Relaxed structures from a DFT study of Ti on Ga's site at the threading mixed (a+c) dislocation in GaN (P63mc)

They can include metastable forms and reference structures, such as a clean host or a free molecule. Learned potentials proposed many of the starting structures, and made any amorphous part.

The defect in the dipole's cell (Ga335N336Ti, net moment 0.9 μB), relaxed in r2SCAN:
672
Lattice="19.2073 -19.3712 2.4399 18.9034 19.3712 -3.2153 0 0 10.3674" pbc="T T T"
N 16.956 11.997 -1.865
N 20.171 11.987 -1.753
N 23.339 11.998 -1.788
N 15.483 14.846 -1.81
N 18.731 14.77 -1.657
Ga 13.671 10.168 -1.555
N 21.923 14.763 -1.634
Ga 28.048 7.448 -1.503
Ga 26.464 10.167 -1.364
N 20.63 17.536 -1.432
N 17.455 17.573 -1.443
Ga 16.878 10.123 -1.272
Ga 15.332 12.953 -1.317
Ga 24.923 7.422 -1.19
Ga 23.324 10.172 -1.17
Ga 24.949 12.923 -1.179
Ga 26.624 4.714 -1.121
Ga 18.535 7.346 -1.131
Ga 21.758 7.362 -1.069
Ga 20.087 10.147 -1.139
Ga 18.563 12.908 -1.124
Ga 21.774 12.917 -1.081
Ga 17.15 15.703 -1
Ga 20.335 4.6 -0.902
Ga 23.516 4.636 -0.927
Ga 20.358 15.677 -0.936
Ga 28.592 2.088 -0.792
Ga 25.463 1.906 -0.688
Ga 19.082 18.454 -0.714
Ga 35.335 0.977 -0.631
Ga 32.203 1.267 -0.618
Ga 19.142 1.815 -0.615
Ga 22.305 1.857 -0.623
Ga 30.315 -0.511 -0.49
N 32.565 4.785 -0.374
Ga 21.061 -0.933 -0.29
Ga 24.223 -0.895 -0.318
Ga 27.363 -0.812 -0.335
N 7.074 4.641 -0.285
Ga 12.852 0.541 -0.129
Ga 34.169 3.787 -0.117
N 10.343 4.577 -0.122
N 8.857 7.398 -0.068
Ga 26.213 -3.635 0.022
Ga 9.882 0.842 0.025
Ga 3.567 0.922 0.048
Ga 6.731 0.914 0.035
N 31.309 -4.391 0.117
N 10.521 10.21 0.094
Ga 29.487 -3.554 0.235
N 12.115 7.328 0.213
Ga 16.793 -3.801 0.319
Ga 5.441 3.697 0.259
Ga 8.649 3.666 0.325
N 29.555 4.798 0.27
N 13.702 4.415 0.388
Ga 7.208 6.47 0.449
N 27.982 7.471 0.436
N 13.722 10.181 0.418
Ga 11.919 3.58 0.545
Ga 10.425 6.414 0.632
N 15.329 7.283 0.589
N 26.407 10.184 0.578
Ga 31.271 -6.286 0.723
N 12.205 -4.771 0.727
Ga 31.191 4.069 0.714
N 16.917 10.124 0.692
N 15.377 12.97 0.65
Ga 15.399 -6.587 0.835
N 26.595 4.691 0.82
N 18.566 7.33 0.83
N 24.893 7.419 0.752
N 20.118 10.133 0.81
N 23.277 10.165 0.772
N 18.574 12.917 0.835
N 24.896 12.945 0.768
N 10.643 -7.436 0.885
N 17.137 4.502 0.936
Ga 29.611 6.602 0.886
N 21.762 7.377 0.877
Ga 12.077 9.207 0.861
N 21.752 12.928 0.87
N 33.484 -1.651 0.999
N 23.526 4.623 1.022
Ga 13.665 6.287 1.01
N 17.137 15.728 0.961
N 20.326 15.704 1.02
Ga 13.846 -9.269 1.073
N 20.368 4.581 1.057
Ga 28.025 9.273 1.064
Ga 13.69 12.057 1.07
N 7.551 -7.387 1.239
Ga 13.848 -4.054 1.186
Ga 33.122 -3.534 1.244
N 28.645 2.009 1.158
Ga 15.268 9.172 1.187
N 19.043 18.495 1.24
Ga 12.28 -6.581 1.336
N 9.225 -4.666 1.267
N 35.356 1.032 1.328
N 32.233 1.347 1.32
N 19.174 1.776 1.344
N 22.337 1.832 1.333
N 25.497 1.874 1.27
Ga 26.51 6.531 1.319
Ga 24.887 9.248 1.344
N 30.295 -0.527 1.435
N 16.018 1.627 1.361
Ga 28.199 3.836 1.409
Ga 16.942 6.393 1.408
Ga 18.499 9.196 1.404
Ga 16.927 11.984 1.351
Ga 23.342 11.999 1.441
Ga 15.45 14.803 1.402
Ga 10.698 -9.238 1.501
N 6.159 -4.606 1.496
Ga 23.378 6.474 1.525
Ga 21.715 9.225 1.455
Ga 20.154 11.984 1.469
N 11.199 -1.986 1.561
N 24.246 -0.927 1.637
N 27.375 -0.852 1.614
Ga 15.61 3.501 1.597
Ga 20.181 6.444 1.553
Ga 18.702 14.751 1.564
Ga 21.903 14.754 1.595
N 8.055 -1.851 1.681
N 14.762 -1.374 1.705
N 17.908 -1.065 1.727
N 21.086 -0.969 1.667
Ga 35.14 -0.853 1.741
Ga 25.143 3.728 1.688
Ga 9.17 -6.502 1.781
Ga 10.834 -3.823 1.848
N 4.894 -1.832 1.758
N 12.834 0.566 1.801
Ga 18.81 3.645 1.752
Ga 22 3.691 1.776
N 34.142 3.869 1.817
Ga 17.429 17.538 1.781
Ga 20.601 17.517 1.795
N 23.034 -3.714 1.946
Ga 32.114 -0.579 1.881
N 19.876 -3.755 2.023
N 26.239 -3.674 1.983
N 3.592 0.943 2.003
N 6.754 0.939 1.99
N 9.894 0.88 1.976
Ga 27.158 1.031 1.989
Ga 30.355 1.466 2.024
N 23.066 -14.724 2.12
Ga 7.77 -3.705 2.134
Ga 17.673 0.821 2.111
Ga 20.809 0.904 2.084
Ga 23.974 0.945 2.051
Ga 33.848 2.016 2.126
N 19.898 -14.72 2.19
N 24.825 -11.968 2.249
N 21.623 -6.49 2.19
N 24.816 -6.46 2.17
N 29.503 -3.555 2.179
N 5.465 3.719 2.217
N 21.628 -11.98 2.269
N 23.268 -9.225 2.26
N 26.485 -9.197 2.317
N 28.056 -6.397 2.32
N 16.772 -3.887 2.256
Ga 4.631 -3.686 2.255
Ga 14.656 0.573 2.252
N 8.678 3.698 2.287
N 16.782 -14.653 2.385
N 18.473 -11.967 2.432
N 20.092 -9.247 2.36
N 18.474 -6.541 2.374
Ga 19.558 -1.89 2.443
Ga 22.72 -1.844 2.387
Ga 25.885 -1.793 2.379
Ga 29.05 -1.667 2.353
Ga 12.877 -1.397 2.404
Ga 9.705 -1.002 2.382
Ga 6.52 -0.928 2.448
N 7.23 6.488 2.409
Ga 19.606 -18.449 2.523
Ga 16.393 -2.039 2.535
Ga 3.346 -0.92 2.487
N 11.95 3.594 2.502
N 31.067 3.763 2.531
N 16.936 -9.257 2.62
N 10.461 6.432 2.599
Ga 21.474 -15.682 2.722
N 31.342 -6.292 2.701
Ga 21.494 -4.625 2.691
Ga 24.67 -4.585 2.667
Ga 11.562 1.701 2.707
Ga 2.043 1.849 2.731
Ga 8.384 1.819 2.719
Ga 5.211 1.852 2.708
Ga 18.336 -15.674 2.837
N 15.333 -11.935 2.754
Ga 23.239 -7.372 2.844
N 15.34 -6.562 2.773
Ga 27.927 -4.495 2.791
N 29.545 6.54 2.825
N 12.116 9.201 2.834
Ga 20.062 -12.918 2.941
Ga 23.222 -12.907 2.85
Ga 21.697 -10.153 2.937
Ga 24.874 -10.125 2.909
Ga 26.443 -7.326 2.897
Ga 18.39 -4.686 2.86
Ga 7.096 4.615 2.937
Ga 32.673 4.686 2.873
Ga 28.083 -10.111 3.032
N 13.785 -9.24 3.013
Ga 20.09 -7.411 2.952
N 13.728 -3.784 3.006
N 13.734 6.302 2.988
N 27.971 9.243 3.005
N 13.718 12.069 3.044
Ga 18.553 -10.162 3.119
Ga 29.677 -7.27 3.135
Ga 10.355 4.533 3.092
Ga 8.848 7.381 3.148
Ga 16.939 -12.884 3.179
N 12.202 -11.894 3.203
Ga 16.969 -7.441 3.237
N 33.122 -3.528 3.202
N 15.308 9.173 3.16
N 12.214 -6.528 3.275
Ga 15.319 -4.723 3.331
N 28.098 3.745 3.347
N 26.449 6.489 3.263
N 24.855 9.232 3.294
Ga 10.486 10.198 3.306
N 16.955 11.996 3.319
Ga 15.414 -10.143 3.449
N 10.636 -9.206 3.442
Ga 31.365 -4.424 3.356
N 16.98 6.378 3.375
Ga 12.077 7.301 3.423
N 18.523 9.195 3.37
N 21.712 9.218 3.422
N 20.17 11.985 3.432
N 23.339 11.996 3.396
N 15.483 14.845 3.374
N 15.546 3.514 3.535
Ga 29.703 4.743 3.514
N 20.182 6.427 3.516
N 23.341 6.449 3.48
N 18.731 14.769 3.527
N 21.923 14.762 3.55
Ga 13.831 -12.803 3.598
N 25.073 3.68 3.634
Ga 13.755 4.418 3.631
Ga 13.672 10.168 3.628
Ga 13.841 -7.444 3.672
N 9.105 -6.464 3.724
N 35.109 -0.811 3.694
N 18.774 3.618 3.71
N 21.951 3.654 3.731
Ga 28.049 7.447 3.679
N 17.455 17.573 3.741
N 10.736 -3.741 3.784
N 32.085 -0.563 3.817
Ga 15.288 7.289 3.799
Ga 26.461 10.165 3.813
N 20.63 17.536 3.752
Ga 12.268 -10.107 3.872
N 27.087 0.975 3.949
Ga 16.881 10.122 3.906
Ga 15.332 12.952 3.865
Ga 12.353 -4.727 3.973
N 20.757 0.857 4.038
N 23.909 0.894 4.006
N 30.29 1.359 3.963
Ga 18.538 7.345 4.045
Ga 24.921 7.421 3.986
Ga 20.099 10.138 4.011
Ga 23.312 10.165 3.982
Ga 24.947 12.92 3.999
Ga 10.712 -7.415 4.13
N 7.701 -3.661 4.079
N 17.625 0.782 4.061
N 33.841 2.096 4.075
Ga 17.084 4.548 4.148
Ga 26.624 4.713 4.061
Ga 21.758 7.378 4.075
Ga 18.564 12.904 4.054
Ga 21.774 12.914 4.094
N 4.58 -3.654 4.206
Ga 33.465 -1.727 4.219
N 14.621 0.545 4.185
Ga 17.151 15.702 4.182
Ga 20.358 15.676 4.245
N 22.669 -1.894 4.341
N 25.835 -1.848 4.334
N 28.975 -1.754 4.307
N 12.824 -1.327 4.34
N 9.644 -0.954 4.341
Ga 20.337 4.602 4.277
Ga 23.514 4.637 4.251
N 19.508 -1.943 4.398
N 3.297 -0.883 4.441
N 6.462 -0.885 4.404
Ga 28.592 2.087 4.392
N 19.629 -18.419 4.479
Ga 7.582 -7.384 4.479
Ga 9.257 -4.689 4.51
N 16.391 -2.117 4.486
Ga 25.463 1.906 4.494
Ga 19.082 18.454 4.469
N 21.444 -4.666 4.643
N 24.641 -4.62 4.626
Ga 35.335 0.977 4.553
Ga 32.203 1.267 4.565
Ga 15.99 1.711 4.582
Ga 19.143 1.815 4.568
Ga 22.305 1.857 4.559
N 21.492 -15.66 4.675
Ga 6.155 -4.618 4.732
Ga 30.315 -0.511 4.694
N 11.499 1.78 4.665
N 1.996 1.889 4.684
N 5.166 1.89 4.662
N 8.343 1.864 4.676
N 18.342 -15.641 4.786
N 23.23 -12.891 4.805
N 23.218 -7.388 4.798
N 18.314 -4.743 4.805
N 27.916 -4.547 4.761
Ga 11.15 -2.07 4.794
Ga 27.363 -0.812 4.849
N 32.565 4.785 4.81
N 20.054 -12.901 4.89
N 21.682 -10.151 4.888
N 24.879 -10.122 4.867
N 20.045 -7.431 4.899
N 26.446 -7.342 4.861
Ga 8.027 -1.88 4.907
Ga 14.735 -1.286 4.942
Ga 17.886 -1.001 4.949
Ga 21.061 -0.933 4.894
Ga 24.223 -0.895 4.866
N 7.074 4.641 4.898
N 28.107 -10.112 4.998
Ga 4.867 -1.85 4.986
N 16.909 -12.86 5.12
N 18.517 -10.161 5.064
N 29.714 -7.287 5.109
Ga 12.852 0.541 5.055
Ga 34.169 3.787 5.067
N 10.343 4.577 5.062
N 8.857 7.398 5.115
Ga 18.092 -17.504 5.241
N 16.9 -7.471 5.179
Ga 23.011 -3.682 5.174
Ga 26.213 -3.635 5.206
Ga 9.882 0.842 5.209
Ga 3.567 0.922 5.232
Ga 6.731 0.914 5.219
Ga 23.103 -14.751 5.35
N 15.201 -4.814 5.268
N 31.31 -4.391 5.301
Ga 19.863 -3.715 5.256
N 10.521 10.21 5.278
Ga 19.952 -14.755 5.425
N 15.357 -10.159 5.39
Ga 21.624 -6.464 5.422
Ga 24.801 -6.432 5.397
Ga 29.487 -3.554 5.419
Ga 5.441 3.697 5.443
N 12.115 7.328 5.397
N 13.763 -12.841 5.537
Ga 21.66 -11.99 5.502
Ga 24.837 -11.977 5.475
Ga 23.276 -9.216 5.49
Ga 26.473 -9.191 5.539
Ga 28.021 -6.377 5.538
Ga 16.794 -3.801 5.503
Ga 8.649 3.666 5.508
N 29.555 4.798 5.453
Ga 16.858 -14.706 5.625
Ga 20.12 -9.239 5.597
N 13.765 -7.48 5.612
Ga 18.496 -6.512 5.615
N 13.703 4.414 5.572
Ga 7.208 6.47 5.633
N 27.982 7.472 5.619
N 13.722 10.181 5.602
Ga 18.526 -11.986 5.672
Ga 11.919 3.579 5.729
N 12.203 -10.136 5.811
Ga 10.424 6.414 5.816
N 15.33 7.283 5.773
N 26.407 10.185 5.759
N 15.377 12.969 5.834
Ga 16.986 -9.267 5.862
Ga 31.271 -6.287 5.907
N 12.205 -4.771 5.911
Ga 31.191 4.069 5.897
N 24.894 7.419 5.934
N 16.916 10.125 5.874
N 24.898 12.945 5.949
Ga 15.402 -11.972 5.995
Ga 15.399 -6.587 6.019
N 26.595 4.691 6.003
N 18.565 7.33 6.011
Ga 12.076 9.207 6.045
N 20.122 10.127 6.002
N 23.274 10.163 5.967
N 18.574 12.916 6.016
N 10.644 -7.436 6.069
N 17.137 4.501 6.119
Ga 29.612 6.602 6.07
N 21.763 7.391 6.068
N 21.753 12.928 6.05
N 17.136 15.728 6.144
N 33.484 -1.652 6.182
N 20.369 4.583 6.238
N 23.525 4.62 6.203
Ga 13.664 6.287 6.194
Ga 28.029 9.274 6.247
N 20.326 15.704 6.202
Ga 13.846 -9.269 6.257
N 28.645 2.009 6.342
Ga 13.69 12.058 6.254
Ga 12.275 -11.933 6.446
N 7.552 -7.388 6.422
Ga 13.848 -4.054 6.369
Ga 33.122 -3.534 6.427
Ga 15.264 9.172 6.371
N 19.043 18.495 6.423
Ga 12.28 -6.581 6.519
N 9.225 -4.667 6.45
N 35.356 1.032 6.512
N 32.233 1.347 6.504
N 16.019 1.627 6.544
N 19.175 1.777 6.527
N 22.337 1.832 6.517
N 25.497 1.873 6.453
Ga 26.515 6.529 6.502
Ga 24.912 9.241 6.536
Ga 16.925 11.986 6.537
N 30.295 -0.527 6.619
Ga 28.2 3.835 6.593
Ga 16.937 6.39 6.592
Ga 18.471 9.187 6.597
Ti 21.716 9.228 6.624
Ga 23.348 12.026 6.636
Ga 15.449 14.803 6.586
Ga 10.698 -9.239 6.684
N 6.159 -4.608 6.68
N 11.199 -1.986 6.745
Ga 20.16 6.43 6.748
Ga 23.401 6.459 6.719
Ga 20.151 12.011 6.664
Ga 18.7 14.755 6.749
N 24.246 -0.927 6.82
N 27.375 -0.853 6.798
Ga 15.608 3.501 6.78
Ga 21.903 14.76 6.78
N 8.055 -1.851 6.864
N 4.894 -1.833 6.941
N 14.762 -1.374 6.888
N 17.908 -1.065 6.911
N 21.086 -0.969 6.851
Ga 35.141 -0.853 6.925
Ga 18.808 3.643 6.935
Ga 25.146 3.726 6.872
Ga 9.17 -6.502 6.964
Ga 10.834 -3.823 7.032
N 12.835 0.566 6.985
Ga 22 3.689 6.963
N 34.142 3.869 7
Ga 17.428 17.539 6.965
Ga 20.601 17.519 6.979
N 23.034 -3.714 7.13
Ga 32.114 -0.58 7.065
N 18.045 -17.455 7.195
N 19.876 -3.755 7.207
N 26.239 -3.674 7.167
N 3.592 0.942 7.187
N 6.754 0.938 7.173
N 9.894 0.88 7.16
Ga 23.974 0.945 7.235
Ga 27.158 1.031 7.173
Ga 30.355 1.466 7.208
N 23.066 -14.724 7.304
Ga 7.77 -3.706 7.316
Ga 17.673 0.822 7.295
Ga 20.809 0.904 7.268
Ga 33.848 2.016 7.31
N 19.898 -14.72 7.374
N 24.825 -11.968 7.433
N 23.268 -9.225 7.444
N 21.623 -6.489 7.373
N 24.816 -6.46 7.354
N 16.772 -3.886 7.44
Ga 4.631 -3.687 7.437
N 29.503 -3.556 7.362
Ga 14.656 0.573 7.436
N 5.465 3.719 7.401
N 21.628 -11.98 7.453
N 20.092 -9.247 7.543
N 26.485 -9.197 7.501
N 28.056 -6.398 7.503
Ga 29.05 -1.667 7.536
N 8.678 3.698 7.47
N 16.782 -14.653 7.568
N 18.473 -11.967 7.616
N 18.474 -6.54 7.558
Ga 19.558 -1.889 7.627
Ga 22.72 -1.844 7.571
Ga 25.885 -1.793 7.563
Ga 12.877 -1.397 7.588
Ga 9.705 -1.002 7.565
Ga 6.52 -0.928 7.632
N 7.229 6.488 7.593
Ga 19.606 -18.449 7.706
Ga 16.393 -2.039 7.719
Ga 3.346 -0.921 7.67
N 11.95 3.594 7.686
N 31.067 3.763 7.715
N 16.936 -9.257 7.804
N 10.461 6.432 7.783
Ga 21.474 -15.682 7.906
N 15.333 -11.935 7.938
N 31.342 -6.292 7.885
Ga 21.494 -4.625 7.875
Ga 24.67 -4.585 7.85
Ga 11.562 1.7 7.89
Ga 2.043 1.849 7.914
Ga 8.384 1.819 7.903
Ga 5.211 1.852 7.891
Ga 18.336 -15.674 8.021
Ga 23.222 -12.907 8.034
Ga 23.239 -7.372 8.027
N 15.34 -6.562 7.957
Ga 18.39 -4.686 8.044
Ga 27.927 -4.495 7.974
N 29.545 6.54 8.008
N 12.115 9.201 8.017
Ga 20.062 -12.918 8.125
Ga 21.697 -10.153 8.121
Ga 24.874 -10.125 8.093
Ga 20.09 -7.411 8.135
Ga 26.443 -7.326 8.081
Ga 7.096 4.615 8.12
Ga 32.673 4.686 8.056
Ga 28.083 -10.111 8.215
N 13.786 -9.239 8.197
N 13.728 -3.784 8.189
N 13.734 6.302 8.171
N 27.971 9.244 8.188
N 13.718 12.069 8.227
Ga 18.553 -10.162 8.303
Ga 29.677 -7.27 8.319
Ga 10.355 4.533 8.276
Ga 8.848 7.381 8.332
N 15.307 9.174 8.343
Ga 16.939 -12.884 8.362
N 12.202 -11.893 8.386
Ga 16.969 -7.441 8.42
N 33.122 -3.528 8.385
N 26.448 6.49 8.446
N 12.214 -6.528 8.459
Ga 15.319 -4.723 8.514
Ga 31.364 -4.423 8.539
N 28.098 3.745 8.531
N 24.855 9.234 8.477
Ga 10.486 10.198 8.49
Ga 15.414 -10.143 8.633
N 10.636 -9.205 8.626
N 16.979 6.378 8.558
Ga 12.076 7.301 8.607
N 18.522 9.196 8.552
N 21.711 9.214 8.557
N 15.546 3.514 8.718
Ga 29.703 4.743 8.698
N 20.18 6.429 8.697
N 23.341 6.45 8.661
Ga 13.831 -12.803 8.782
N 25.073 3.681 8.817
Ga 13.755 4.418 8.815
Ga 13.842 -7.444 8.856
N 9.105 -6.464 8.907
N 35.108 -0.812 8.877
N 18.773 3.619 8.893
N 21.951 3.655 8.915
N 10.736 -3.741 8.967
N 32.085 -0.563 9.001
Ga 15.288 7.289 8.984
Ga 12.269 -10.107 9.055
N 27.087 0.975 9.133
N 30.29 1.359 9.147
Ga 12.353 -4.726 9.157
N 17.625 0.783 9.244
N 20.757 0.857 9.221
N 23.91 0.895 9.19
Ga 10.713 -7.414 9.313
N 7.702 -3.661 9.262
N 33.841 2.096 9.259
Ga 17.082 4.548 9.333
N 4.581 -3.654 9.389
Ga 33.465 -1.727 9.403
N 14.621 0.545 9.369
N 22.669 -1.894 9.525
N 25.835 -1.848 9.518
N 28.975 -1.754 9.491
N 12.824 -1.327 9.523
N 9.645 -0.954 9.524
N 19.508 -1.943 9.581
N 3.297 -0.883 9.624
N 6.462 -0.885 9.587
N 19.629 -18.42 9.662
Ga 7.585 -7.382 9.664
Ga 9.258 -4.688 9.694
N 16.391 -2.117 9.67
N 21.444 -4.666 9.827
N 24.641 -4.62 9.81
Ga 15.989 1.711 9.766
N 11.499 1.78 9.848
N 5.166 1.89 9.846
N 21.492 -15.66 9.859
Ga 6.157 -4.614 9.916
N 27.916 -4.546 9.944
N 1.996 1.888 9.868
N 8.343 1.864 9.859
N 18.342 -15.641 9.97
N 23.23 -12.891 9.988
N 23.218 -7.387 9.982
N 26.446 -7.342 10.045
N 18.314 -4.743 9.989
Ga 11.15 -2.07 9.978
N 20.054 -12.901 10.074
N 21.682 -10.151 10.072
N 24.879 -10.122 10.05
N 20.044 -7.431 10.083
Ga 8.027 -1.88 10.091
Ga 14.735 -1.286 10.126
Ga 17.886 -1.001 10.133
N 18.517 -10.161 10.247
N 28.107 -10.112 10.181
Ga 4.867 -1.849 10.17
N 16.909 -12.86 10.304
N 29.714 -7.287 10.293
Ga 18.092 -17.504 10.425
N 16.9 -7.471 10.363
Ga 19.863 -3.715 10.439
Ga 23.011 -3.682 10.357
Ga 23.103 -14.751 10.533
N 15.201 -4.813 10.452
Ga 19.952 -14.755 10.608
N 15.357 -10.159 10.574
Ga 21.624 -6.464 10.606
Ga 24.801 -6.432 10.58
N 13.763 -12.841 10.721
Ga 21.66 -11.99 10.686
Ga 24.837 -11.977 10.659
Ga 23.276 -9.216 10.673
Ga 26.473 -9.191 10.723
Ga 28.021 -6.377 10.722
Ga 16.858 -14.706 10.809
Ga 20.12 -9.239 10.78
N 13.765 -7.48 10.796
Ga 18.496 -6.511 10.799
Ga 18.526 -11.986 10.855
N 12.203 -10.136 10.994
Ga 16.985 -9.267 11.046
Ga 15.402 -11.972 11.179
Ga 12.275 -11.933 11.63
N 18.045 -17.455 12.379
